According to r²SCAN, tetragonal Ti2AgAu3Ga2 (space group P4mm, tetragonal) has a magnetization M of 0.27 μ_B/atom.
According to LDA, Pt substituting for Ni in hcp Ni (space group P63/mmc) (1 in 36) has a density of states N(E) averaged over approximately EF ± 0.4 eV of 1.700 states/eV per atom, a degree of spin polarisation around EF of -63.54 %, a net spin magnetization integrated over the cell of 22.5 Bohr magnetons and a maximum local spin moment of 0.645 Bohr magnetons.
At the PBEsol level, the (10-11) rhombohedral Ta7Cr6 surface (space group R-3m, rhombohedral) (4.2 Å thick layer) shows a surface energy σ of 3.38 J/m².
According to HSE06, a sheet of Si2Te3 (space group P-31m) (1 layer) (remark: doubtful: it includes the strain energy of another functional's geometry) has a formation energy from the elements of 0.01 eV per atom.
At the HSE06 level, hexagonal La3RhAl3Ge2 (space group P-62m, hexagonal) (remark: doubtful: it includes the strain energy of another functional's geometry) shows a formation energy from the elements of -0.91 eV per atom.
At the PET-OMat-S (machine-learned potential) level, tetragonal Zr4NiGe (space group I422, tetragonal) shows a K0 of 106 GPa.
At the r²SCAN level, a Be_Si center in β-cristobalite silica (space group I-42d, tetragonal) (on 1 of 16 sublattice sites) shows a substitutional energy of 6.69 eV.
At the TASK level, the (101) tetragonal Ta3Mo4 surface (space group I4/mmm, tetragonal) (9.5 Å thick layer) shows a workfunction of 2.97 eV.